Ga₆PAs₅ (Cm, monoclinic) (-3% biaxial strain in the (010) plane, other dimensions held) was studied in GGA-PBEsol, where its energy relative to the unstrained cell equals 24.53 meV/atom and its mean in-plane stress, positive in tension equals -6.108 GPa.

PtCuF4 (Immm) (+3% uniaxial strain along [100], other dimensions held) was studied in PET-OMat-S (machine-learned potential), where its energy relative to the unstrained cell equals 2.864 meV/atom and its uniaxial stress, positive in tension equals 2.099 GPa.

Rh₂CoPb (I4/mmm, tetragonal) (+4.5% shear strain between [001] and [100]) was studied in PET-OMat-S (machine-learned potential), where its energy relative to the unstrained cell equals 6.370 meV/atom and its shear stress equals 2.888 GPa.

GaAl₅N₅Sb (P3m1, trigonal) (+2.25% biaxial strain in the (0001) plane, other dimensions held) was studied in r²SCAN+rVV10 (remark: doubtful: two programs disagree under rev-vdW-DF2), where its energy relative to the unstrained cell equals 15.14 meV/atom.

Within DFT-LDA, Hf2Ge (I4/mcm) (+1.6% biaxial strain in the (110) plane) is found to have an energy relative to the unstrained cell of 8.196 meV/atom and a mean in-plane stress, positive in tension of 4.518 GPa.

Tl₃AsS₃ (R3m, rhombohedral) (-1.6% biaxial strain in the (0001) plane) was studied in LAK, where its energy relative to the unstrained cell equals 1.288 meV/atom and its mean in-plane stress, positive in tension equals -0.380 GPa.

Pt₄NiCu₃ (P4/mmm, tetragonal) (+3% uniaxial strain along [100], other dimensions held) was studied in EAM (force field), where its energy relative to the unstrained cell equals 8.840 meV/atom and its uniaxial stress, positive in tension equals 7.365 GPa.

In₂PbFeCl₆ (R3̄, rhombohedral) (-1.6% uniaxial strain along [11-20]) was studied in MACE-MPA-0 (machine-learned potential), where its energy relative to the unstrained cell equals 0.384 meV/atom and its uniaxial stress, positive in tension equals -0.252 GPa.